crystal & case & theory & remark & result \\
\hline
thermal ALD of NiSi2 on Si-terminated NiSi2(111) from NiCl2, then SiH3CH3 & doses: 10 Pa for 2 s then 100 Pa for 10 s, with 5 s purges & a mean-field microkinetic model on RPBE//rev-vdW-DF2 (worse than guessing on published processes) & this model missed its lab check; growth from the precursor alone may be false; some by-products' volatility is assumed; saturation is unsure, as dense layers rebuild the surface; no growth of NiSi2; that may be false, as this functional puts deposition too far uphill; not yet steady & net growth per cycle of nickel at a deposition temperature of 200 °C 0.00 atoms/nm²; net growth per cycle of silicon at a deposition temperature of 200 °C 0.00 atoms/nm²; net growth per cycle of nickel at a deposition temperature of 300 °C 0.0066 atoms/nm²; net growth per cycle of silicon at a deposition temperature of 300 °C 0.00 atoms/nm² \\
CpNi(η³-C3H5)/Si$_{3}$H$_{8}$ thermal ALD process for NiSi on Ni/Si-terminated NiSi(111) & doses: 10 Pa for 2 s then 100 Pa for 10 s, with 5 s purges & a mean-field microkinetic model on rev-vdW-DF2 (worse than guessing on published processes) & this model missed its lab check; the model has no sink for the precursor's carbon, so any that stays limits growth; no growth of NiSi, with solid C favoured; that may be false, as this functional puts deposition too far uphill; not yet steady & net growth per cycle of nickel at a deposition temperature of 100 °C 0.00 atoms/nm²; net growth per cycle of silicon at a deposition temperature of 100 °C 0.00 atoms/nm²; net growth per cycle of nickel at a deposition temperature of 200 °C 0.010 atoms/nm²; net growth per cycle of silicon at a deposition temperature of 200 °C 0.020 atoms/nm²; net growth per cycle of nickel at a deposition temperature of 300 °C 0.0073 atoms/nm²; net growth per cycle of silicon at a deposition temperature of 300 °C 0.015 atoms/nm² \\
thermal ALD of Ni2Si on Ni-terminated δ-Ni2Si(100) (axes b < a < c) from Ni(iPr-dad)2, then SiH4 & doses: 10 Pa for 2 s then 100 Pa for 10 s, with 5 s purges, iPr-dad: 1,4-diisopropyl-1,4-diazabutadiene & a mean-field microkinetic model on rev-vdW-DF2 (worse than guessing on published processes) & this model missed its lab check; growth from the precursor alone may be false; the model has no sink for the precursor's carbon, so any that stays limits growth; saturation is unsure, as dense layers rebuild the surface; no growth of Ni2Si, with solid C favoured; that may be false, as this functional puts deposition too far uphill & net growth per cycle of nickel at a deposition temperature of 300 °C 0.00 atoms/nm²; net growth per cycle of silicon at a deposition temperature of 300 °C 0.00 atoms/nm² \\